Calculated properties

Ru1 Ta2 W2 [No. 139] | DFT-PBEsol | density of states within about 0.2 eV of the Fermi level 0.751 states/eV per atom | shear modulus (Hill average) 103.8 GPa | Young's modulus (Hill average) 277.3 GPa | elastic constant C11 394.8 GPa | elastic constant C12 256.9 GPa | elastic constant C13 200.3 GPa
La1 S4 Tl2 Y1 [No. 10], +2.4% equibiaxial strain in (001) | MS1 | energy relative to the unstrained cell 8.167 meV/atom | mean in-plane stress, positive in tension 1.996 GPa
aluminium selenide (Al₂Se₃) [No. 166] | TPSSh | calculated smallest direct gap 1.887 eV; vs expt.: Al2Se3 (defect wurtzite, P63mc): band gap = 3.1 eV (300 K)
Ru1 Ta1 Ti2 [No. 123] | hybrid DFT (HSE06) | density of states within about 0.2 eV of the Fermi level 0.733 states/eV per atom | mean Fermi velocity 4.291 10⁵ m/s
Br3 Cl1 H3 I2 Na3 [No. 8] | DFT-PBEsol | highest zone-centre vibration of the computed cell 2109 cm⁻¹
Hf2 O8 Si1 Ti1 [No. 119] | DFT (r2SCAN) (remark: without LO-TO splitting) | top optical phonon 970 cm-1
InGa2Sb3 [C2221] | PET-OMat-S (machine-learned potential) | lowest optical phonon at the zone centre (negative if imaginary) 39.34 cm⁻¹ | mean lattice thermal conductivity at 300 K 9.184 W/(m K) | mean lattice thermal conductivity at 300 K with a single isotope of each element 9.242 W/(m K)
Ba2 F6 Sn1 [No. 71] | DFT (r2SCAN) | lowest optical phonon at the zone centre (negative if imaginary) -142.1 cm⁻¹ | mean electronic relative permittivity 2.664 | long-wavelength refractive index (mean over directions) 1.632
O8 Sb2 Sn1 Sr1 [No. 12] | r2SCAN+D3(BJ)-ATM | mean electron mass 0.36 m_e
Br1 Cl1 Lu1 Sc1 Se2 [No. 25] | r2SCAN+D3(BJ) (remark: doubtful) | hole mass (harmonic mean over directions) 0.609 m_e
As2 Se2 Sn1 Te2 [No. 160] | r2SCAN+rVV10 | volume 26 Å³/atom
Mg1 O4 Si1 Zn1 [No. 36] | DFT-PBEsol | mean electronic relative permittivity 3.838 | long-wavelength refractive index (mean over directions) 1.959
Cd3 S3 Te2 Zn2 [No. 5] | DFT (r2SCAN) | density 5.197 g/cm³ | mean distance to the nearest neighbour 2.479 Å | lattice constant a 13.10 Å | lattice constant b 5.935 Å | lattice constant c 9.394 Å | β of the conventional cell 134.2 °
Ag2 Au1 Se4 Ti1 Tl1 [No. 111] | hybrid DFT (HSE06) | lowest optical phonon at the zone centre (negative if imaginary) 25.73 cm⁻¹
Cd2Hg2Se3Te [Pm] | DFT (LDA) | volume 29 Å³/atom
Ba1 O8 P2 Ti1 [No. 164] | DFT (r2SCAN) (remark: doubtful) | hole mass (harmonic mean over directions) 2.218 m_e